Computed values

TaN(10-11) [P-62m]/BaO2(001) interface by r2SCAN+rVV10 → shortest distance across 1.94 Å, interface dipole -0.465 eV
NbGe2(10-10)/MgF2(110) interface by r2SCAN+rVV10 (remark: this method failed a lab check: work of separation) → work of separation 0.924 J/m²
MoSi2N4 on MoSTe by r2SCAN+rVV10 → binding energy 19.2 meV/Å², spacing 3.60 Å, interface dipole -0.132 eV
ZrW2(110)/CuAlS2(110) interface by r2SCAN+rVV10 with HSE06 band edges (remark: this method failed a lab check: a barrier's change between two metals on one substrate) → electron barrier 1.29 eV, hole barrier 1.84 eV
Ti2CuGa (space group Fm-3m) by DFT (r2SCAN) → formation energy -0.3 eV/atom
NbSi2(0001)/CsICl2(01-12) interface by r2SCAN+rVV10 with HSE06 band edges (remark: this method failed a lab check: a barrier's change between two metals on one substrate) → electron barrier 1.69 eV, hole barrier 1.52 eV
TiTe2/ML PtSe2 contact by r2SCAN+rVV10 with HSE06 band edges (remark: this method failed a lab check: a barrier's change between two contacts, against spectra) → electron barrier 0.885 eV, hole barrier 0.856 eV
Cs2SnCl6(110)/PbSe(110) interface by r2SCAN+rVV10 → work of separation 0.169 J/m², shortest distance across 3.31 Å, interface dipole -0.0676 eV